First-principles data

formula	theory	d_TS(C–C) of the breaking bond [Å]	absolute value of the transition-state imaginary frequency, frozen slab [cm^-1]	net Bader charge on the adsorbate in the activated complex [e]	ZPVE correction to the forward barrier height [eV]
the reaction CH3C(C)CC(CH)CH3* → CH3C(C)CCCH3* + CH* on Ru(10-11)	rev-vdW-DF2	1.91	303	-1.35	-0.09